Simulation summary

We ran r²SCAN+rVV10 on InBa$_2$SbAs [P2$_1$/m, no. 11] and found that its product of resistivity and electron mean free path along the least favourable axis is 83.1 ×10⁻¹⁶ Ω m².
We ran r2SCAN on ZnCu$_5$Pt$_2$ [Pbam, no. 55] and found that its product of resistivity and electron mean free path along the least favourable axis is 14.5 ×10⁻¹⁶ Ω m².
We ran r²SCAN+rVV10 on Y$_3$LaSe$_4$ [P6$_3$/mmc, no. 194] and found that its product of resistivity and electron mean free path along the least favourable axis is 26.7 ×10⁻¹⁶ Ω m².
When Ga$_4$PdIr$_2$Sr [R$\bar{3}$m, no. 166] is calculated with r2SCAN, the product of resistivity and electron mean free path along the least favourable axis is 49.4 ×10⁻¹⁶ Ω m².
We ran r2SCAN on La2MnIr3Sb4 [P-4m2] and found that its product of resistivity and electron mean free path along the least favourable axis is 51.4 ×10⁻¹⁶ Ω m² and its spin polarization of the current is 22 %.
We ran r2SCAN on AgNiAs$_2$ [P$\bar{3}$m1, no. 164] and found that its product of resistivity and electron mean free path along the least favourable axis is 21.7 ×10⁻¹⁶ Ω m².
When PdRh$_9$Mo$_2$ [P4/mmm, no. 123] is calculated with r2SCAN, the product of resistivity and electron mean free path along the least favourable axis is 14.6 ×10⁻¹⁶ Ω m².
When Ru$_5$FeSc$_6$ [Immm, no. 71] is calculated with r2SCAN, the product of resistivity and electron mean free path along the least favourable axis is 20.7 ×10⁻¹⁶ Ω m².
When Ga$_4$Ru$_2$Y$_3$ [C2/m, no. 12] is calculated with r2SCAN, the product of resistivity and electron mean free path along the least favourable axis is 38.8 ×10⁻¹⁶ Ω m².
We ran r²SCAN+rVV10 on Bi$_5$Sc$_6$Sb [C2/m, no. 12] and found that its product of resistivity and electron mean free path along the least favourable axis is 53.4 ×10⁻¹⁶ Ω m².
When Pt$_2$CaGe$_2$ [P4/nmm, no. 129] is calculated with r2SCAN, the product of resistivity and electron mean free path along the least favourable axis is 94.5 ×10⁻¹⁶ Ω m².
We ran r2SCAN on Sn$_6$Ti$_5$Hf$_5$ [Amm2, no. 38] and found that its product of resistivity and electron mean free path along the least favourable axis is 36.0 ×10⁻¹⁶ Ω m².
When Zr$_2$Si (dizirconium silicide) [I4/mcm, no. 140] is calculated with r2SCAN, the product of resistivity and electron mean free path along the least favourable axis is 28.7 ×10⁻¹⁶ Ω m².
We ran r2SCAN on PtPdLa$_2$ [R$\bar{3}$m, no. 166] and found that its product of resistivity and electron mean free path along the least favourable axis is 15.5 ×10⁻¹⁶ Ω m².
We ran r2SCAN on Pd$_8$Mn$_2$Ti [C2/m, no. 12] and found that its product of resistivity and electron mean free path along the least favourable axis is 33.7 ×10⁻¹⁶ Ω m².
We ran r2SCAN on Sc4W2Sn3C3 [C2/c] and found that its product of resistivity and electron mean free path along the least favourable axis is 58.7 ×10⁻¹⁶ Ω m².
We ran r2SCAN on Y2CuZn16 [R3m] and found that its product of resistivity and electron mean free path along the least favourable axis is 20.7 ×10⁻¹⁶ Ω m².
When ZnY$_3$C [Pnma, no. 62] is calculated with r2SCAN, the product of resistivity and electron mean free path along the least favourable axis is 55.6 ×10⁻¹⁶ Ω m².
We ran r²SCAN+rVV10 on Ba$_6$PS$_2$I$_3$ [C2/m, no. 12] and found that its product of resistivity and electron mean free path along the least favourable axis is 40.7 ×10⁻¹⁶ Ω m².
We ran r2SCAN on Zr$_9$C$_2$N$_4$ [P$\bar{3}$c1, no. 165] and found that its product of resistivity and electron mean free path along the least favourable axis is 19.7 ×10⁻¹⁶ Ω m² and its spin polarization of the current is -1 %.
When Ca2In8Al [P4/mmm] is calculated with r2SCAN, the product of resistivity and electron mean free path along the least favourable axis is 14.0 ×10⁻¹⁶ Ω m².
We ran r²SCAN+rVV10 on Y4Sb2PS [P2/m] and found that its product of resistivity and electron mean free path along the least favourable axis is 29.2 ×10⁻¹⁶ Ω m².
We ran r2SCAN on Nb5Si3 [I4/mcm] and found that its product of resistivity and electron mean free path along the least favourable axis is 23.5 ×10⁻¹⁶ Ω m².
We ran r2SCAN on Sn$_2$AuPd$_2$ [P3m1, no. 156] and found that its product of resistivity and electron mean free path along the least favourable axis is 23.2 ×10⁻¹⁶ Ω m².
When Mg6GaAl [Amm2] is calculated with r2SCAN, the product of resistivity and electron mean free path along the least favourable axis is 11.5 ×10⁻¹⁶ Ω m².
When GaY$_3$ [Immm, no. 71] is calculated with r2SCAN, the product of resistivity and electron mean free path along the least favourable axis is 24.2 ×10⁻¹⁶ Ω m².
When Pd$_2$Sr$_2$As [C2/m, no. 12] is calculated with r²SCAN+rVV10, the product of resistivity and electron mean free path along the least favourable axis is 151 ×10⁻¹⁶ Ω m².
When Hf2ZrCo4As4 [Pm] is calculated with r2SCAN, the product of resistivity and electron mean free path along the least favourable axis is 180 ×10⁻¹⁶ Ω m².
We ran r²SCAN+rVV10 on BiGaSr$_2$P [P2$_1$/m, no. 11] and found that its product of resistivity and electron mean free path along the least favourable axis is 320 ×10⁻¹⁶ Ω m².
When Ag$_{13}$Pd$_3$ [Amm2, no. 38] is calculated with r2SCAN, the product of resistivity and electron mean free path along the least favourable axis is 12.5 ×10⁻¹⁶ Ω m².
We ran r2SCAN on SnCu$_2$LaN [Cmcm, no. 63] and found that its product of resistivity and electron mean free path along the least favourable axis is 41.9 ×10⁻¹⁶ Ω m².
We ran r2SCAN on Al$_6$Zn [Cmcm, no. 63] and found that its product of resistivity and electron mean free path along the least favourable axis is 10.5 ×10⁻¹⁶ Ω m².